Computed values

| formula | case | functional | remark | result |
|---|---|---|---|---|
| amorphous-phase Nb2O5 | one He atom, bottleneck of one cell, ring = 6 Nb + 6 O, d(bottleneck center–nearest atom) = 1.99 Å in the unperturbed host, guest–host d_min = 2.20 Å for He···O | r2SCAN+rVV10 | not checked against measurements; a learned potential made the glass | activation energy for permeation, from the gas phase to the top of the easiest path through the glass 0.57 eV; bottleneck energy of the easiest diffusion path through the glass, relative to the most stable site 0.57 eV; zero-point energy correction to the permeation barrier 0.06 eV |
| gas-phase dissociative ionization e⁻ + SnMe(OMe)2 → Sn(OMe)2 + CH3⁺ + 2 e⁻ | - | r2SCAN-D4//ωB97X-D3(BJ) | not checked against measurements | thermochemical onset at 0 K 10.89 eV |
| RuCl2(CO)(ads) on N-precovered Ru(0001) with an N areal density of 5.9 × 10^14 cm⁻² | A = 1.02 nm² | RPBE//rev-vdW-DF2 | the same calculation in rev-vdW-DF2 missed its lab check on clean surfaces; the layer rearranges into a higher form than its reference, and a lower one may exist; an adsorbed state may be short-lived | E_ads − E_ads(clean surface), positive if weaker 1.04 eV |
| Hf0.5Zr0.5O2 in the tetragonal P42/nmc structure with Sc replacing 6.25% of the cations and F replacing 3.12% of the anions | zero stress, one Hf15Zr15Sc2O62F2 special quasirandom structure (SQS) | HSE06 | not checked against measurements | shortest edge length of the pseudo-cubic unit cell 5.072 Å; intermediate pseudocubic lattice constant 5.074 Å; largest pseudocubic lattice parameter 5.201 Å |